We ran DFT (r2SCAN) on Pb2HfZrO6 (No. 123) (remark: doubtful) and found that its hole effective mass m_h* harmonically averaged over directions is 0.754 mₑ. We ran AM05 on BaFCl (No. 129) (-0.5% (100) biaxial strain) and found that its hole effective mass m_h* harmonically averaged over directions is 1.528 mₑ, its strain-induced change in total energy is 0.282 meV per atom and its average in-plane stress (tensile positive) is -0.397 GPa. We ran DFT (r2SCAN) on B4N3P (No. 8) (shear strain of +3.6% between the [010] and [100] directions) and found that its hole effective mass m_h* harmonically averaged over directions is 0.343 mₑ, its strain-induced change in total energy is 7.076 meV per atom and its τ_shear is 8.560 GPa. We ran DFT (r2SCAN) on In2SeS (No. 31) (+0.8% (001) biaxial strain) and found that its hole effective mass m_h* harmonically averaged over directions is 0.622 mₑ, its strain-induced change in total energy is 0.472 meV per atom and its average in-plane stress (tensile positive) is 0.407 GPa. We ran LDA+SOC on 4H-GeC (P63mc) (+1% biaxial strain in the (0001) plane) and found that its hole effective mass m_h* harmonically averaged over directions is 0.402 mₑ. We ran PBEsol+U on SnSiO4 (No. 65) and found that its hole effective mass m_h* harmonically averaged over directions is 1.401 mₑ. We ran DFT-PBE on Ba2LaNbO6 (No. 12) (+1% (100) biaxial strain) (remark: doubtful) and found that its hole effective mass m_h* harmonically averaged over directions is 2.117 mₑ. When Cs2YAgCl6 (Fm-3m) (-1% biaxial strain in the (001) plane) is calculated with DFT-PBEsol, the hole effective mass m_h* harmonically averaged over directions is 0.805 mₑ, the strain-induced change in total energy is 1.029 meV per atom and the average in-plane stress (tensile positive) is -0.514 GPa. We ran PBE+D3(BJ) on Al4SeS3 (No. 156) and found that its hole effective mass m_h* harmonically averaged over directions is 0.566 mₑ. When BaSnTi2O6 (Pmm2) is calculated with LDA+U, the hole effective mass m_h* harmonically averaged over directions is 0.647 mₑ. When Al6P5As (P3m1) (at 1 GPa) is calculated with DFT-PBE, the hole effective mass m_h* harmonically averaged over directions is 0.393 mₑ. We ran GFN1-xTB (tight binding) on SnSi5Ge6 (No. 115) (remark: doubtful: the gap is so narrow that the bands may be inverted) and found that its hole effective mass m_h* harmonically averaged over directions is 0.160 mₑ.